## ordered Cd0.4Zn0.6S0.4Te0.6 (#160), at 1.5 gigapascals
PBEsol results
average volume per atom: 26 Å³/atom

## ordered Cd0.25Hg0.25Zn0.5S (#160), uniaxial [11-20] strain of -4.5%
MACE-MPA-0 (machine-learned potential) results
average volume per atom: 23 Å³/atom

## Cu3GaHf2 (#166)
PET-OMat-S (machine-learned potential) results
remark: without LO-TO splitting
highest-frequency Γ mode without LO–TO splitting: 285 cm-1

## MnPd2Pt (#123)
PBEsol results
remark: without LO-TO splitting
highest-frequency Γ mode without LO–TO splitting: 230 cm-1

## AlBiO3 (#99)
CAM-B3LYP results
average volume per atom: 12 Å³/atom

## SrO2 (Pa-3)
PBEsol results
static relative permittivity: 13

## O4ScV (#13), uniaxial strain ∥ [010]: -2.4%, transverse dimensions constant
PBEsol results
remark: doubtful: two programs disagree under PBEsol
static relative permittivity: 27

## C2CdNiO6 (#148), under biaxial strain of +1% in the (0001) plane
LDA results
maximum spin magnetic moment on a single atom: 1.561 Bohr magnetons

## ordered MgHf0.5Ti0.5O3 (#146), uniaxial strain ∥ [0001]: +1.5%, transverse dimensions constant
HSE06+BSE results
E_b (lowest direct exciton): 1.204 eV
lowest optically allowed excitonic transition energy: 4.384 eV
refractive index n at 589 nm with electron-hole interaction: 2.182

## AsMg4P2Rb (#123)
PBEsol results
theoretical direct gap E_g,dir: 1.341 eV

## GeMoN4Na2 (#82), uniaxial [001] strain of +1.6%
PET-OMat-S+D3(BJ) (machine-learned potential) results
average volume per atom: 14 Å³/atom

## In2Ti2ZnZr (#139)
HSE06 results
lowest zone-center optical phonon frequency (negative if imaginary): 73.08 cm-1

## As2BaIr2 (#139)
rev-vdW-DF2 results
theoretical energy gap: 0.0 eV

## BaCuS3Y (#63), applied [001]–[010] shear of +2.25%
r²SCAN results
theoretical energy gap: 1.4 eV

## CaP4 (#14)
r²SCAN results
average volume per atom: 23 Å³/atom

## Bi2NaO6Ta (#146)
LDA results
theoretical direct gap E_g,dir: 3.192 eV